First-principles data

Crystal, Method, Remark, Work of separation [J/m²]
Fm-3m Al(110)/P2_1/c GeS2(001), r2SCAN+rVV10, this method failed a lab check: work of separation, 0.469